Simulation summary

Formula	Symmetry	Functional	Electronic density of states near the Fermi level (within about 0.2 eV) [states/eV per atom]
Ga2GeMg	P4/mmm, No. 123	HSE06	0.347